{"compound": "orthorhombic Ru2CoNi", "space_group": "Pmmm", "system": "Fe substitutional on Ru, dopant: Fe, 12.5%", "method": "DFT-PBEsol", "lattice constant a [Å]": 2.554, "lattice constant b [Å]": 3.601, "lattice constant c [Å]": 5.102, "mean distance from the doped site to its 12 nearest neighbours [Å]": 2.541, "change in volume per atom [%]": -1.200}
{"compound": "tetragonal TiS2 (titanium disulphide)", "space_group": "I41/amd", "method": "DFT-PBEsol", "lattice constant a [Å]": 6.799, "lattice constant c [Å]": 9.615}
{"compound": "orthorhombic In2NAs", "space_group": "Pmn21", "method": "DFT-PBE", "lattice constant a [Å]": 3.872, "lattice constant b [Å]": 7.054, "lattice constant c [Å]": 6.363, "density [g/cm³]": 6.088, "mean distance to the nearest neighbour [Å]": 2.310, "mean distance from In to its nearest neighbour [Å]": 2.217}
{"compound": "pyrite-type PtBi2", "space_group": "Pa-3", "method": "DFT-PBEsol", "lattice constant a [Å]": 6.715, "density [g/cm³]": 13.45, "mean distance to the nearest neighbour [Å]": 2.774, "shortest distance between two atoms [Å]": 2.774, "experiment": "a = 6.683 Å (α, cubic, powder, X-ray diffraction), density 13.526 g/cm³ (pyrite, 298 K)"}
{"compound": "BaPd2PAs", "space_group": "P4/mmm", "method": "DFT-PBEsol", "lattice constant a [Å]": 4.265, "lattice constant c [Å]": 11.43}
{"compound": "monoclinic MgTiO3 (magnesium titanium trioxide)", "space_group": "C2/m", "method": "DFT-PBE", "lattice constant a [Å]": 12.60, "lattice constant b [Å]": 3.054, "lattice constant c [Å]": 6.144, "density [g/cm³]": 3.502, "mean distance to the nearest neighbour [Å]": 1.904, "β of the conventional cell [°]": 105.4, "experiment": "MgTiO3 (R-3): density 3.91 g/cm³ (298 K)"}
{"compound": "monoclinic ordered Ge0.125Si0.875", "space_group": "Cm", "method": "DFT-PBEsol", "lattice constant a [Å]": 14.34, "lattice constant b [Å]": 3.849, "lattice constant c [Å]": 6.652, "density [g/cm³]": 2.749, "mean distance to the nearest neighbour [Å]": 2.353, "mean distance from Ge to its 4 nearest neighbours [Å]": 2.386}
{"compound": "TaPbSe2", "space_group": "P-6m2", "system": "W substituting for Ta, 11.1% W", "method": "DFT-r2SCAN", "lattice constant a [Å]": 3.458, "lattice constant c [Å]": 9.425, "mean distance from the doped site to its 6 nearest neighbours [Å]": 2.560, "change in volume per atom [%]": -0.312}